Computed values

a-InGaZnO$_{4}$ (cooling rate 270 K/ps), Ga atom (bonded to 5 O; 3.78 Å from the defect) at an O vacancy holding one H (charge +1; as H on metal; the missing O was bonded to 2 In and 2 Ga; nearest metals Ga at 1.9 Å, In at 2.2 Å, Ga at 2.6 Å, In at 2.8 Å and In at 3.5 Å) by LAK on r2SCAN geometries (remark: such values missed their lab check; a learned potential made the glass) => ⁷¹Ga QCC (C_Q) -19.8 MHz
polar orthorhombic (Pca21) HfO$_{2}$ with Nd on 12.5% of the cation sites and compensating vacancies on 3.12% of the O sites, fully relaxed (zero stress), one Hf$_{28}$Nd$_{4}$O$_{62}$ SQS realization, single ferroelectric domain, Voigt axes 1 ∥ long lattice vector and 3 ∥ P counted from fluorite by DFT-r2SCAN (remark: not checked against measurements; the polar phase is strongly distorted) => elastic tensor component C$_{11}$ 291 GPa, elastic tensor component C$_{22}$ 395 GPa, elastic tensor component C$_{33}$ 382 GPa, elastic tensor component C$_{23}$ 132 GPa, elastic tensor component C$_{13}$ 84 GPa, elastic tensor component C$_{12}$ 120 GPa
the reaction CHNH2* → NH2* + CH* on Si-terminated IrSi(011) (axes b < a < c) by rev-vdW-DF2 (remark: not checked against measurements) => reaction energy at infinite separation of the adsorbed species 0.06 eV
Ti(OiPr)4 adsorbed on amorphous Si3N4 with 4.3 NH2 and 4.3 NH per nm², coverage 0.43 × 10¹⁴ cm⁻², molecular state by r2SCAN+rVV10 (remark: not checked against measurements; partly dissociated, with a bond stretched by over 18%; one small patch, and a learned potential made the glass; the surface is metastable, as it has a lower form; a bond of the surface opens) => E$_{ads}$ (negative for stable adsorption) -1.69 eV